Au$_4$Ga$_3$Sb$_3$ (space group #156), indium atom occupying a gold lattice site (site 3 of 4), 1/12 substitution by DFT-r2SCAN → substitutional energy 0.78 eV
Rb$_2$MnF$_5$ (space group #123), germanium atom occupying a manganese lattice site, 1/4 substitution by DFT-r2SCAN → substitutional energy 1.57 eV
CaAl$_4$ (space group #139), cadmium atom occupying a calcium lattice site, 1/9 substitution by BEEF-vdW → substitutional energy 1.89 eV
D019 Ti$_3$Sn, tantalum atom occupying a tin lattice site, 1/6 substitution by SevenNet-l3i5 (machine-learned potential) → substitutional energy 1.51 eV
Hf$_2$Zr$_3$Sb$_3$ (space group #193), titanium atom occupying a hafnium lattice site, 1/8 substitution by DFT-PBEsol → substitutional energy -0.19 eV
Cd2HgZnSe4 (space group Amm2), Al substituting for Cd, 1 in 8 by SevenNet-0+D3(BJ) (machine-learned potential) → substitutional energy -0.78 eV
BaYP$_2$O$_8$ (space group #164), nitrogen atom occupying an oxygen lattice site (1-fold site), 1/24 substitution by SevenNet-0 (machine-learned potential) → substitutional energy 4.34 eV
SbTe (space group #164), tantalum atom occupying an antimony lattice site (site 1 of 3), 1/18 substitution by MS-B86bl (remark: doubtful: it includes the strain energy of another functional's geometry) → substitutional energy 0.64 eV
Ta$_3$Nb$_2$TiC$_6$ (space group #2), silicon atom occupying a carbon lattice site (next to 2 Nb, 3 Ta and 1 Ti), 1/12 substitution by DFT-PBEsol → substitutional energy 3.33 eV
Li$_3$SrNb$_4$O$_{12}$ (space group #204), sulfur atom occupying an oxygen lattice site, 1/24 substitution by r2SCAN+D3(BJ)-ATM → substitutional energy 4.05 eV
MgZr3 (space group P4/mmm), Nb substituting for Zr (next to 12 Zr), 1 in 27 by DFT-PBEsol → substitutional energy 0.47 eV
Ca2Mg5As3N2 (space group I4/mmm), Si substituting for As (12-fold site), 1 in 12 by DFT-HSE06 → substitutional energy 2.13 eV
Nb$_3$WSi$_2$C$_6$ (space group #156), tin atom occupying a silicon lattice site (site 1 of 2), 1/6 substitution by vdW-DF3-opt2 (remark: doubtful: it includes the strain energy of another functional's geometry) → substitutional energy 1.33 eV
TiTa$_5$Al$_2$C$_4$ (space group #156), niobium atom occupying a titanium lattice site, 1/4 substitution by DFT-PBEsol → substitutional energy 0.45 eV
WMo$_4$Ge$_{10}$ (space group #69), bismuth atom occupying a germanium lattice site (next to 5 Ge, 2 Mo and 3 W), 1/30 substitution by optPBE-vdW (remark: doubtful: it includes the strain energy of another functional's geometry) → substitutional energy 2.23 eV
V$_3$Cr$_2$ (space group #139), copper atom occupying a chromium lattice site, 1/10 substitution by r2SCAN+rVV10 → substitutional energy 0.05 eV
A15 trimolybdenum silicide, rhodium atom occupying a silicon lattice site, 1/8 substitution by BEEF-vdW (remark: doubtful: it includes the strain energy of another functional's geometry) → substitutional energy 1.25 eV
CuBO$_2$ (space group #122), aluminum atom occupying a boron lattice site, 1/10 substitution by DFT-r2SCAN → substitutional energy -1.87 eV
BaSrGa$_2$Al$_2$ (space group #99), germanium atom occupying a gallium lattice site (site 1 of 2), 1/8 substitution by DFT-PBEsol → substitutional energy -0.11 eV
CaMoSiO$_5$ (space group #15), indium atom occupying a silicon lattice site, 1/4 substitution by r2SCAN+D3(BJ)-ATM (remark: doubtful: it includes the strain energy of another functional's geometry) → substitutional energy 4.77 eV
NaLaOsH$_6$ (space group #216), barium atom occupying a sodium lattice site, 1/8 substitution by MACE-MPA-0 (machine-learned potential) → substitutional energy 0.28 eV
ScTaGa (space group #129), silicon atom occupying a gallium lattice site, 1/8 substitution by DFT-HSE06 → substitutional energy -0.70 eV
HfTiP (space group #157), zirconium atom occupying a hafnium lattice site, 1/9 substitution by DFT-PBEsol → substitutional energy -0.25 eV
iridium diphosphide (space group #14), ruthenium atom occupying an iridium lattice site, 1/12 substitution by SevenNet-l3i5 (machine-learned potential) → substitutional energy 0.25 eV
Cd$_2$AlBiO$_6$ (space group #146), silver atom occupying a cadmium lattice site (site 2 of 2), 1/8 substitution by DFT-HSE06 (remark: doubtful: it includes the strain energy of another functional's geometry) → substitutional energy 3.33 eV
Ba$_2$Ca$_2$PBiO (space group #107), rubidium atom occupying a barium lattice site (6-fold site), 1/10 substitution by DFT-r2SCAN (remark: doubtful) → substitutional energy 1.88 eV
Ir$_3$RhAl$_4$ (space group #139), germanium atom occupying an aluminum lattice site, 1/16 substitution by DFT-HSE06 → substitutional energy 2.62 eV
MgAg2GaF7 (space group Imma), O substituting for F (next to 1 Ga), 1 in 28 by r2SCAN+D4 → substitutional energy 2.53 eV
InAl$_3$P$_4$ (space group #115), tin atom occupying an aluminum lattice site (site 1 of 2), 1/12 substitution by DFT-PBEsol (remark: doubtful) → substitutional energy 1.80 eV
Pt$_6$Ga$_8$Ge (space group #148), iron atom occupying a platinum lattice site, 1/12 substitution by DFT-r2SCAN → substitutional energy 1.73 eV
TiCoGe (space group #157), ruthenium atom occupying a germanium lattice site (next to 3 Co and 6 Ti), 1/9 substitution by DFT (LDA) (remark: doubtful: it includes the strain energy of another functional's geometry) → substitutional energy 2.66 eV
Sn$_4$Si$_4$C$_3$Ge$_5$ (space group #1), gallium atom occupying a silicon lattice site (site 1 of 4), 1/8 substitution by PET-MAD-S 1.6 (machine-learned potential) → substitutional energy -0.46 eV